Simulation summary

With hybrid DFT (HSE06), we obtain for a (1 1 0)-oriented tetragonal IrNi3 surface in P4/mmm (11.0 Å thick) (remark: doubtful: the cells may be in different spin or electronic states, so their differences needn't come from the stated change) a work function of 4.66 eV.
With BEEF-vdW, we obtain for a (0 0 1)-oriented monoclinic EuGa surface in C2/m (5.2 Å thick) a work function of 2.89 eV.
With optB88-vdW, we obtain for a (100) thin film of HfGe2 (roughly 8 Å in thickness, outermost Ge sites occupied by Pb) a work function of 4.38 eV.
With HSEsol, we obtain for a (001) film of PtCu4 (about 7 Å thick) a work function of 4.76 eV.